{"formula": "Cs2CdPbF6", "sg": "Fm-3m", "case": "1 + 1 superlattice", "xc": "GW (G0W0 from PBEsol)", "theoretical bandgap energy [eV]": 6.04}
{"formula": "CdCl2", "case": "sheet, two layers, parallel, Cl over Cd", "xc": "HSE06", "theoretical bandgap energy [eV]": 5.18}
{"formula": "ZnCd3S2TeSe", "sg": "Pm", "case": "1 + 1 superlattice", "xc": "HSE06", "theoretical bandgap energy [eV]": 0.96}
{"formula": "Nb6AlGa intermetallic", "sg": "Pm-3", "case": "1 + 1 superlattice", "xc": "PBE", "theoretical bandgap energy [eV]": 0.00}
{"formula": "zinc-blende aluminum phosphide", "sg": "F-43m", "xc": "PBE0", "theoretical bandgap energy [eV]": 3.05, "experimental value": "band gap 2.41 eV (adamantine, 300 K)"}
{"formula": "sodium lithium bismuth telluride (NaLiBi2Te4)", "sg": "I-4m2", "case": "1 + 1 superlattice", "xc": "RPBE+D3", "theoretical bandgap energy [eV]": 0.42}
{"formula": "SnS2", "case": "sheet, two layers, parallel, S over a deeper S", "xc": "LDA", "theoretical bandgap energy [eV]": 1.41}
{"formula": "TaTiB4", "sg": "P6/mmm", "case": "1 + 1 superlattice", "xc": "LAK", "theoretical bandgap energy [eV]": 0.00}
{"formula": "mercury lead magnesium selenide (HgPbMg2Se4)", "sg": "P3m1", "case": "3 + 3 superlattice", "xc": "PBEsol", "remark": "doubtful: the gap is so narrow that the bands may be crossed or inverted", "theoretical bandgap energy [eV]": 0.14}
{"formula": "Al2SeS", "case": "ultrathin sheet, two layers, parallel, Se over S", "xc": "HSEsol", "theoretical bandgap energy [eV]": 2.47}
{"formula": "ruthenium cobalt zinc germanide (RuCoZnGe)", "sg": "F-43m", "xc": "LDA", "theoretical bandgap energy [eV]": 0.00}
{"formula": "germanium carbide", "case": "ultrathin sheet, two layers, turned 180°, C over Ge", "xc": "HSE06", "theoretical bandgap energy [eV]": 2.64}
{"formula": "cadmium mercury selenide (CdHgSe2)", "sg": "P3m1", "case": "3 + 3 superlattice", "xc": "LDA", "theoretical bandgap energy [eV]": 0.00}
{"formula": "Al2TeSe", "case": "ultrathin sheet", "xc": "HSE06@PBE", "theoretical bandgap energy [eV]": 2.19}
{"formula": "copper palladium rhodium nitride (Cu6PdRhN2)", "sg": "P4/mmm", "case": "1 + 1 superlattice", "xc": "PBEsol", "theoretical bandgap energy [eV]": 0.00}
{"formula": "ruthenium zinc germanide (Ru2ZnGe)", "sg": "P4/mmm", "xc": "PBEsol", "theoretical bandgap energy [eV]": 0.00}